According to DFT-HSE06, Mg2NbPd3 [No. 123] (biaxially strained by +2% in the (100) plane, cell otherwise fixed) (remark: doubtful) has a ΔE vs. the undeformed cell of 10.35 meV/atom. At the PET-MAD-S 1.6 (machine-learned potential) level, MgPd5 [No. 65] (ε_biax = +2.4% in the (001) plane) shows a ΔE vs. the undeformed cell of 4.691 meV/atom and a direction-averaged in-plane stress σip (positive for tension) of 1.910 GPa. At the PET-OMat-S+D3(BJ) (machine-learned potential) level, Hg4ZnSe2Te3 [R3m] (-3% biaxial strain in the (11-20) plane) shows a ΔE vs. the undeformed cell of 11.62 meV/atom and a direction-averaged in-plane stress σip (positive for tension) of -1.862 GPa. According to PET-OMAD-S (machine-learned potential), SrYScTe4 [No. 10] (ε_biax = +0.8% in the (001) plane) has a ΔE vs. the undeformed cell of 0.833 meV/atom and a direction-averaged in-plane stress σip (positive for tension) of 0.479 GPa. At the HSE12s+SOC level, ordered In0.6Al0.4As0.6Sb0.4 [No. 160] (ε_biax = +1.5% in the (10-10) plane) shows a ΔE vs. the undeformed cell of 4.582 meV/atom and a direction-averaged in-plane stress σip (positive for tension) of 1.668 GPa. According to DFT-r2SCAN, Rb2PdF3Cl [No. 38] (+2.25% shear deformation between [001] and [010]) has a ΔE vs. the undeformed cell of 0.473 meV/atom and a shear stress τ of 0.300 GPa. According to DFT-HSE06, FeCo2AlC [P4/mmm] (-2% biaxial strain in the (100) plane) (remark: doubtful: the reference from which the result counts may be unsound) has a ΔE vs. the undeformed cell of -11.25 meV/atom and a direction-averaged in-plane stress σip (positive for tension) of -12.27 GPa. At the MACE-MPA-0 (machine-learned potential) level, wurtzite InP [No. 186] (ε = -2.4% along [11-20], all other strain components zero) shows a ΔE vs. the undeformed cell of 5.236 meV/atom and a uniaxial normal stress (compression negative) of -2.667 GPa. At the PET-MAD-S 1.6 (machine-learned potential) level, Al6P3AsSb2 [P3m1] (+0.5% uniaxial strain along [0001]) shows a ΔE vs. the undeformed cell of 0.231 meV/atom and a uniaxial normal stress (compression negative) of 0.641 GPa. At the vdW-DF2 level, Hf2SnSSe5 [P3m1] (+2.4% uniaxial strain along [11-20]) shows a ΔE vs. the undeformed cell of 4.334 meV/atom and a uniaxial normal stress (compression negative) of 2.051 GPa. At the PET-MAD-S 1.6 (machine-learned potential) level, ordered ZnS0.25Se0.5Te0.25 [No. 25] (+2.4% shear deformation between [100] and [010]) shows a ΔE vs. the undeformed cell of 0.805 meV/atom and a shear stress τ of 0.465 GPa. At the LDA+U level, Mo2CrS2Se4 [No. 156] (biaxially strained by -3% in the (0001) plane, cell otherwise fixed) (remark: not the ground state; doubtful) shows a ΔE vs. the undeformed cell of 26.80 meV/atom and a direction-averaged in-plane stress σip (positive for tension) of -8.127 GPa. According to DFT-PBEsol, PbSnSSe [R3m] (-0.8% uniaxial strain along [1-100]) has a ΔE vs. the undeformed cell of 0.313 meV/atom and a uniaxial normal stress (compression negative) of -0.479 GPa. At the PET-OMat-S (machine-learned potential) level, Ca3S2Te [No. 164] (ε_biax = -1.5% in the (0001) plane) shows a ΔE vs. the undeformed cell of 3.503 meV/atom and a direction-averaged in-plane stress σip (positive for tension) of -1.461 GPa. According to r2SCAN+D3(BJ), AgAuN4Te2 [P-1] (+1.5% uniaxial strain along [010]) (remark: doubtful: the cell isn't fully relaxed) has a ΔE vs. the undeformed cell of 0.153 meV/atom and a uniaxial normal stress (compression negative) of 0.177 GPa. According to DFT (LDA), CaO2 [No. 15] (+1% uniaxial strain parallel to [010]) has a ΔE vs. the undeformed cell of 0.517 meV/atom and a uniaxial normal stress (compression negative) of 1.395 GPa. At the DFT (LDA) level, 4H-ZnS [P63mc] (+2.4% uniaxial strain along [11-20]) shows a ΔE vs. the undeformed cell of 3.211 meV/atom and a uniaxial normal stress (compression negative) of 2.239 GPa. At the Stillinger-Weber (force field) level, Cd5STe4 [R3m] (+0.8% uniaxial strain along [1-100]) shows a ΔE vs. the undeformed cell of 0.388 meV/atom and a uniaxial normal stress (compression negative) of 0.495 GPa. At the MACE-MPA-0 (machine-learned potential) level, ordered Sc0.25Ga0.25Al0.5N [No. 111] (ε = -4.5% along [001], all other strain components zero) shows a ΔE vs. the undeformed cell of 19.23 meV/atom and a uniaxial normal stress (compression negative) of -11.32 GPa. According to PET-MAD-S 1.6+D3(BJ) (machine-learned potential), tetradymite-type Bi2Te2Se [R-3m] (+3.6% shear strain between [11-20] and [1-100]) has a ΔE vs. the undeformed cell of 2.898 meV/atom and a shear stress τ of 0.797 GPa. According to optB88-vdW, trigonal Se [No. 152] (ε = +1.5% along [1-100], all other strain components zero) (remark: doubtful: it relaxed to a cell whose proportions differ from the given one's by over 8%) has a ΔE vs. the undeformed cell of 0.478 meV/atom and a uniaxial normal stress (compression negative) of 0.371 GPa. At the PET-OMat-S (machine-learned potential) level, Ga4P2AsSb [P3m1] (-1% uniaxial strain along [1-100]) shows a ΔE vs. the undeformed cell of 0.672 meV/atom and a uniaxial normal stress (compression negative) of -0.898 GPa. At the GFN1-xTB (tight binding) level, Be3ZnSeTe3 [No. 6] (ε_biax = -1% in the (100) plane) shows a ΔE vs. the undeformed cell of 2.495 meV/atom and a direction-averaged in-plane stress σip (positive for tension) of -1.823 GPa. At the DFT-r2SCAN level, cubic BAs [No. 216] (-1.5% uniaxial strain parallel to [001]) shows a ΔE vs. the undeformed cell of 2.547 meV/atom and a uniaxial normal stress (compression negative) of -3.955 GPa.